LuAu2 (space group I4/mmm) was studied in r²SCAN, where its mass per unit volume equals 15.91 g/cm3, its energy relative to the most stable decomposition products equals -104 meV atom⁻¹, its cohesion energy equals 4.64 eV/atom and its total DOS at the Fermi energy equals 0.31 per eV per atom.

Within r²SCAN, In4Sn3O12 (space group P-1) is found to have a mass per unit volume of 7.23 g/cm3, an energy relative to the most stable decomposition products of 39 meV atom⁻¹ and a cohesion energy of 4.63 eV/atom. Experimentally, In4Sn3O12 (rhombohedral, R-3) has a density of 7.303 g/cm³ (calculated from X-ray cell).

Within r²SCAN, Li3Ni2In3 (space group R3m) is found to have a mass per unit volume of 6.49 g/cm3, an energy relative to the most stable decomposition products of 28 meV atom⁻¹, a cohesion energy of 2.92 eV/atom and a total DOS at the Fermi energy of 0.40 per eV per atom.

Within r²SCAN, Ti6N (space group P-31m) is found to have a mass per unit volume of 4.65 g/cm3, an energy relative to the most stable decomposition products of 22 meV atom⁻¹, a cohesion energy of 5.30 eV/atom and a total DOS at the Fermi energy of 0.75 per eV per atom.